{"compound": "a single Cu adatom at a close-packed step of Pt(100)", "method": "PBEsol", "remark": "the same calculation in r2SCAN+rVV10 missed its lab check on metal adatoms", "adsorption energy at the step foot, relative to the free atom (negative = bound) [eV]": -4.348}
{"compound": "single Ti adatom at a close-packed step on the Ag(100) surface", "method": "r²SCAN+rVV10", "remark": "this method missed its lab check on metal adatoms; the adatom is metastable, as it's lower once it enters or rearranges the surface", "adsorption energy at the step foot, relative to the free atom (negative = bound) [eV]": -3.258}
{"compound": "single In adatom at a close-packed step on the Ni(100) surface", "method": "r²SCAN+rVV10", "remark": "this method missed its lab check on metal adatoms", "adsorption energy at the step foot, relative to the free atom (negative = bound) [eV]": -4.088}
{"compound": "individual Co adatom at the Ti(0001) B-step with triangular microfacets", "method": "PBEsol", "remark": "the same calculation in r2SCAN+rVV10 missed its lab check on metal adatoms", "adsorption energy at the step foot, relative to the free atom (negative = bound) [eV]": -6.289}
{"compound": "Sb monomer at an A step (square microfacet) on Hf(0001)", "method": "r²SCAN+rVV10", "remark": "not checked against measurements; the program warned about an electronic state; the slab's magnetism may be an artefact", "adsorption energy at the step foot, relative to the free atom (negative = bound) [eV]": -5.249}
{"compound": "single Ru adatom at a close-packed step on the Nb(110) surface", "method": "RPBE", "remark": "the same calculation in r2SCAN+rVV10 missed its lab check on metal adatoms; the adatom is metastable, as it's lower once it enters or rearranges the surface; the slab's magnetism may be an artefact", "adsorption energy at the step foot, relative to the free atom (negative = bound) [eV]": -6.335}